Computed values

Calculations on Na₂(O₂)Cl in C2/m with DFT (r2SCAN) yield a magnetisation μ_0M of 0.14 T.